Simulation summary

- carbon diffusion along the CSL heterointerface of Mo(110) and Ti-terminated TiN(111), near-coincidence 14:13 cell, rotated through 0.8°, TiN layer under 0.2% and -2.7% in-plane strain: r²SCAN (remark: this method missed its lab check; an idealized interface) segregation energy from its most stable site in bulk Mo (negative if bound) -2.32 eV
- GB diffusion of B in bcc Mo (along the Σ5(210)[001] STGB): PBEsol (remark: the same calculation in r2SCAN missed its lab check; may depend on the cell's width) segregation energy from its most stable site in bulk Mo (negative if bound) -3.24 eV